First-principles data

diamond cubic Si in Fd-3m, Pt on Si's site next to interstitial H, net spin 0 μB at charge +1 and 1 μB at charge 0 | DD-r2SCAN (remark: other motions may carry the capture; such barriers missed their lab check, and real ones can be far lower) | Marcus capture barrier (hole capture at charge 0): 0.04 eV
amorphous InGaZnO4 (cooled at 270 K/ps), Zn atom (bonded to 3 O; 3.43 Å from the defect) at interstitial H (charge -1; as H on metal; nearest metals In at 1.7 Å, Zn at 3.0 Å, Ga at 3.2 Å, Zn at 3.4 Å and Zn at 3.5 Å) | r2SCAN (remark: such values missed their lab check; a learned potential made the glass; usually not the lowest form at this charge) | quadrupole coupling C_Q of ⁶⁷Zn: 48.5 MHz | field-gradient asymmetry η: 0.49
an isolated pair of neutral Hf and Pt atoms, lowest electronic state found, positive if the Pt end is positive | scalar-relativistic r2SCAN | dipole moment (1 Å apart): -4.45 D | dipole moment (1.1 Å apart): -4.45 D | dipole moment (1.2 Å apart): -4.39 D | dipole moment (1.3 Å apart): -1.94 D | dipole moment (1.4 Å apart): -2.09 D | dipole moment (1.5 Å apart): -0.07 D
the reaction cyclo[C(CHC)CCCHCH]* → cyclo[CCCCHCH]* + CHC* on Al-terminated RuAl(100) | RPBE//rev-vdW-DF2 (remark: not checked against measurements) | reaction energy (each species adsorbed separately): 1.00 eV
fcc Cu Σ5 (210)[001] symmetric tilt grain boundary with P segregant, taking the place of copper atoms, 1.17 solute atoms per square nanometre | PBEsol + Landauer transport (remark: the same calculation in r2SCAN missed its lab check on pure metals' clean boundaries; may not be converged) | specific resistance added to the clean boundary's: 0.122 fΩ m² | specific resistance: 0.261 fΩ m² | mean electron reflection probability: 23.2 % | Landauer conductance per area: 0.8904 ×10¹⁵ S/m²
SiH2 on clean Ge(100)-p(2×2) with buckled dimers, intact molecule, surface coverage 0.78 nm^-2 | rev-vdW-DF2//r2SCAN+rVV10 (remark: the same calculation in r2SCAN+rVV10 missed its lab check) | adsorption energy (negative if bound): -2.66 eV
the reaction Al(CH3CH(CH2)CH3)2(acac)* → Al(CH3CH(CH2)CH3)(acac)* + CH3CH(CH2)CH3* on Al/Ir-terminated IrAl(110), acac: acetylacetonate | harmonic transition-state theory on r2SCAN+rVV10//rev-vdW-DF2 (remark: the same calculation in rev-vdW-DF2 missed its lab check on barriers; DFT didn't follow the whole path) | log10 of the forward rate constant in s⁻¹ (200 °C): 8.7 | log10 of the forward rate constant in s⁻¹ (300 °C): 9.2 | log10 of the forward rate constant in s⁻¹ (400 °C): 9.6 | log10 of the backward rate constant in s⁻¹ (300 °C, per site at unit coverages): -0.8 | log10 of the reaction probability per collision from the gas (300 °C): 0.0
the second transition state in the aqueous cleavage of the Si-N bond of Si(NH2)3-NHSi(CH3)3 (a cluster model of SiCN) by water (helped by H3PO4), 3 further explicit waters, etchant at 1 mol/L, associative path; at this point: 2 H transfers | ωB97M-V/SMD//B3LYP-D4 | Si-N Wiberg bond order (bond to the leaving group): 0.75 | intrinsic atomic orbital charge on the central Si: 1.72 e | intrinsic atomic orbital charge on the leaving N: -1.15 e
bare, unpassivated (-111) surface of the monoclinic polymorph of ZrO2, C atom (bonded to 3 H and C; one of 4 alike) of intact adsorbed Hf(NEtMe)4, surface concentration Γ = 0.75 nm⁻² | r2SCAN on r2SCAN+rVV10 geometries | Bader charge of C (ground state): 0.02 e | Bader charge of C (with the core hole, counting its charge): -1.09 e | adsorbate's gain of Bader electrons with the core hole (which overstates the charge transfer): 0.15 | range of the initial-state C 1s shifts over the like atoms (highest less lowest): 0.22 eV
wurtzite ZnO in P63mc, N on O's site next to N on O's site, charge -1, spin 1/2, about Cs symmetry, nucleus: Zn with 1 N at 1.93 Å and 3 O at 2.00 to 2.02 Å, 1.93 Å from the atom with the most spin | HSE06 (remark: the isotropic part lacks core polarization) | isotropic ⁶⁷Zn hyperfine coupling a: -16.6 MHz | axial ⁶⁷Zn hyperfine coupling b (A∥ = a + 2b): 1.19 MHz
AlCu3 in Pmmn, no. 59, vacancy on the copper sublattice, site multiplicity 4, site symmetry m.., a < b | r2SCAN | relaxation volume (128-site supercell): -3.2 Å³
Pd7P3 in R-3, no. 148, geometry optimized at the r²SCAN level | r2SCAN | product ρλ of resistivity and mean free path (constant mean free path, along a): 23.5 ×10⁻¹⁶ Ω m² | product ρλ of resistivity and mean free path (constant mean free path, along c): 20.9 ×10⁻¹⁶ Ω m² | product ρλ of resistivity and mean free path (constant mean free path, from the conductivity's mean over directions): 22.5 ×10⁻¹⁶ Ω m²
monoclinic hafnium oxide in P21/c, no. 14, vacancy on the oxygen sublattice, O sublattice position coordinated by 4 Hf atoms, mean separation 2.20 Å, total spin magnetization 1 μB (charge state -1), 2 μB (charge state -2) | HSE06 (remark: the spin is unsure; such energies were too low in their lab check) | vertical photoionization energy (electron release from charge -2): 0.77 eV
zinc blende gallium arsenide in F-43m, no. 216, oxygen at the arsenic position, N_defect = 1e20 cm^-3, charge state +1, free-carrier scattering omitted | HSE06 (partly with r2SCAN force constants) + T-matrix and Boltzmann transport (remark: the same calculation in r2SCAN missed its lab check on dopants that give free carriers; the defect's scattering is probably a little low) | lattice thermal conductivity at 300 K (with only the defect's force-constant change): 22.4 W/(m K)
wurtzite aluminum nitride, arsenic at the aluminum position, charge-state-specific ground-state geometry | r2SCAN (remark: not checked against measurements) | transition level above valence band (0/-2): 3.98 eV | pressure coefficient of the transition level's height above the valence band (0/-2): 21 meV/GPa | pressure coefficient of the transition level's depth below the conduction band (0/-2): 21 meV/GPa
amorphous gallium zinc oxide with an atomic Ga:Zn ratio of 5:1, H atom (neighbours Ga at 2.02 Å (which has 4 O); nearest O at 1.88 and 2.27 Å) with the most spin in its sphere at interstitial H (charge 0; as H on metal; nearest metals Ga at 2.0 Å, Ga at 2.4 Å, Ga at 2.9 Å, Ga at 3.0 Å and Ga at 3.0 Å) | LAK on r2SCAN geometries (remark: a learned potential made the glass; this form is never the stable one in HSE06) | net s spin on the atom (in its PAW sphere): 0.301 electrons
gaseous Zn(vinyl)2, name: divinylzinc | r2SCAN-D4//ωB97X-D3(BJ) (remark: not checked against measurements; the ion is at best metastable) | adiabatic electron affinity: -0.23 eV | anion vertical detachment energy: 0.58 eV
SiH4 on the Ni/Si-terminated NiSi(111) surface at an initial Si adatom coverage of 2.6 nm⁻², supercell area of 1.16 nm² | rev-vdW-DF2 | net Bader charge on the adsorbate: -0.02 e | work function change on adsorption: -0.05 eV | highest harmonic wavenumber of the adsorbate: 2177 cm-1
nitrogen substituting for oxygen in amorphous indium gallium zinc oxide (In:Ga:Zn = 10:1:1), on a fourfold-coordinated O site with In neighbors at 2.11, 2.18, 2.20 and 2.44 Å in the defect-free host | r2SCAN (remark: a learned potential made the glass; not checked against measurements, and a related check on crystals missed; the RPA puts such levels lower in energy; one site in one model) | transition level below conduction band (+1/-1): -0.02 eV
[Ag(CN)4]³⁻(aq), tetrahedral, singlet, ligand bound by 4 C; ligand, in any protonation state: cyanide | B3LYP-D4/C-PCM with no outer waters | bond length from Ag to the ligand's C: 2.259 Å
MoSi2(110) surface step SiCl3F(a) → SiCl2F(a) + Cl(a) (tetragonal phase, Mo/Si-terminated) | harmonic transition-state theory on optB88-vdW//rev-vdW-DF2 (remark: the same calculation in rev-vdW-DF2 missed its lab check on barriers; the saddle has no imaginary mode on a rigid slab; the barrier may be too low, as DFT didn't follow the whole path) | log10 of the forward rate constant in s⁻¹ (200 °C): 8.0 | log10 of the forward rate constant in s⁻¹ (300 °C): 8.8 | log10 of the forward rate constant in s⁻¹ (400 °C): 9.3 | log10 of the backward rate constant in s⁻¹ (300 °C, per site at unit coverages): 5.4 | log10 of the reaction probability per collision from the gas (300 °C): 0.0
amorphous Ga-Zn oxide (Ga:Zn = 1:1), Zn atom (neighbours O at 1.89, 1.95, 1.95 and 2.11 Å; nearest metal Zn at 2.81 Å; 2.24 Å from the defect) at an O vacancy (charge +2; the missing O was bonded to 1 Ga and 3 Zn; nearest metals Ga at 2.1 Å, Zn at 2.2 Å, Zn at 2.2 Å, Zn at 2.2 Å and Ga at 3.0 Å) | LAK ΔSCF on r2SCAN geometries (remark: not checked against measurements; a learned potential made the glass; includes a lasting rearrangement of the glass; without the cell's charged background, about 0.2 eV higher per unit of positive charge) | core-level Zn 2p binding-energy shift (relative to its element's mean in the defect-free film): 0.07 eV
an interstitial O2 molecule in amorphous In-Ga oxide (In:Ga = 1:5), at a site beside a void where it rests at charge 0 as a triplet O2 molecule, with O bonded to no metal, and O bonded to no metal | HISS (remark: a learned potential made the glass; not checked against measurements, and a related check on crystals missed; one site in one model) | transition level below conduction band (0/-2): 1.17 eV | transition level below conduction band (0/-1): 1.37 eV | transition level below conduction band (-1/-2): 0.97 eV
neutral Te atom interacting with a neutral Hf atom in vacuum, lowest state identified, spin-unrestricted SCF | scalar-relativistic ωB97M-V (remark: unlike r2SCAN's) | net number of unpaired spins (0.4 Å apart): 2